First-principles data

At the r2SCAN level, tetragonal SrMg$_2$PtSi (I4mm) shows a mean atomic volume of 22.1 Å³/atom. According to r2SCAN, hexagonal Pd$_2$ZrAl (P6$_3$/mmc) has a σ$_{abs}$/V for a small spherical nanoparticle in water at λ = 400–700 nm of 12 μm²/μm³ and a σ$_{abs}$/V for a small spherical nanoparticle in water at λ = 700–1350 nm of 9.5 μm²/μm³. According to r2SCAN+rVV10, rhombohedral CeOI$_2$ (R3m) has a principal EFG component V$_{zz}$ at the O site of -2.06 ×10²¹ V/m², an electric field gradient asymmetry η at the oxygen nucleus of 0.00, an O quadrupolar coupling magnitude of 1.28 MHz and a highest-frequency O NQR line of 0.383 MHz. At the r2SCAN level, tetragonal HfCo$_2$Ni (P4/mmm) shows an unscreened intraband plasma energy of 3.95 eV, an energy of the lowest plasmon mode of 15.81 eV, a solar absorptance of an opaque sample of 45 %, a light transmittance τ$_v$ of a 10 nm layer of 12 %, a bandwidth of hyperbolic dispersion of 0.00 eV and an average imaginary part of the interband relative permittivity (800–2500 nm) of 19. According to r2SCAN, LiCa2InGe2 (Pnma) has an In quadrupolar coupling magnitude of 21.4 MHz and a highest-frequency In NQR line of 3.43 MHz. According to r2SCAN, Y2Ir4Ga3Al (P-4m2) has a formation enthalpy of -0.85 eV/atom. According to r2SCAN+U, hexagonal PuTa$_4$O$_{11}$ (P6$_3$22) has an electron occupation of the 2p subshell per oxygen atom of 4.9 and an oxygen 2p band centre (filled states only, Fermi level at zero) of -6.51 eV. At the r2SCAN level, Zn7V3O12(SO4)(OH)3 (P63mc) shows an avg. Bader vol. (Zn) of 8.7 Å³, an avg. Bader vol. (V) of 7.4 Å³, an avg. Bader vol. (H) of 2.4 Å³, an avg. Bader vol. (S) of 3.6 Å³ and an avg. Bader vol. (O) of 14.1 Å³.